crystal & symmetry & system & functional & remark & result \\
\hline
α-quartz SiO2 & P3221 & Sc on Si's site, charge 0, spin 1/2, about C1 symmetry, nucleus: Sc with 4 O at 1.89 to 2.11 Å, part of the defect, 2.11 Å from the atom with the most spin & HSE06 & not checked against measurements; HSE06, which gave the structure, may spread the hole too far & quadrupole coupling eQVzz/h of ⁴⁵Sc -45.1 MHz; field-gradient asymmetry η 0.15 \\
Si-I & - & point defect Sc$_{Si}$, charge 0, spin 1/2, about Cs symmetry, nucleus: Sc with 4 Si at 2.61 to 2.67 Å, part of the defect, 2.67 Å from the atom with the most spin & r2SCAN on HSE06 geometries & not checked against measurements; sensitive to the k-mesh & quadrupole coupling eQVzz/h of ⁴⁵Sc 1.09 MHz \\